At the PBEsol level, the chromium nitride CrN (I4/mmm, no. 139) ((001)-plane biaxial strain: +1.2%) shows a net spin moment of 0.00 μB per atom.
At the r2SCAN level, grattarolaite (Fe3PO7) (R3m) shows a net spin moment of 0.00 μB per atom.